Simulation summary

| compound | symmetry | system | measured | functional | remark | theoretical energy band gap [eV] |
|---|---|---|---|---|---|---|
| Ca2AuN | R-3m | on the lattice of Ba2AuN | - | HSE06 hybrid DFT | - | 0.78 |
| orthorhombic germanium monosulfide | - | applied [010]–[100] shear of +4.5% | unstrained GeS (Pnma): band gap 1.77 eV (298 K) | HSE06 hybrid DFT | - | 1.72 |
| ordered Cd0.25Zn0.75Se0.75Te0.25 | R3m | - | - | HSE12 | - | 1.80 |
| Br2Cl2Cs2Pt | Pmm2 | - | - | DFT (PBEsol) | - | 1.88 |
| In2Al2PSb3 | P-4m2 | - | - | HSE06 hybrid DFT | - | 1.08 |
| NbCo3S4 | P-43m | - | - | r2SCAN meta-GGA | not the ground state | 0.00 |
| Ag5CuLa4Pt2 | Fmm2 | - | - | HSE06 hybrid DFT | - | 0.00 |
| ordered In0.4Al0.6As | I-4m2 | - | - | LDA+SOC | - | 0.61 |